Simulation summary

Q: What does transition-state theory on ωB97M-V//r2SCAN+rVV10 give for the reaction AsH3 → AsH2* + H* (with the H going to the surface's O, opening one of the surface's Si-O bonds) on a-SiO2 (4.1 OH/nm²) (1.45 nm² supercell, gas pressure 10 Pa) (remark: r2SCAN+rVV10 missed its lab check on sticking probabilities; one patch of a glass that a learned potential made; the slab has a lower form)?
A: The Arrhenius activation energy at 250 °C, relative to the adsorbed state is 2.33 eV, the common logarithm of the forward reaction rate coefficient (per second, from the adsorbed state) at 250 °C is -10.4, the log10 of the reverse rate constant in s⁻¹ at 250 °C is 1.1 and the lg(rf / s⁻¹) per site, reverse reaction excluded, T = 250 °C is -17.7.